Calculated properties

r2SCAN+rVV10 predicts that WF6 on hydroxylated wurtzite ZnO(0001) (5.6 bridging OH/nm²) (0.92 intact molecules per nm²) (remark: the slab has an unscreened polarization field; a bond of the surface opens) has a shortest bond from adsorbate F to surface Zn of 2.04 Å, a shortest bond from adsorbate W to surface O of 1.76 Å, a shortest O-H···F hydrogen bond length, from surface H to acceptor F of 1.68 Å and a largest adsorption-induced change in W-F bond length of 0.264 Å.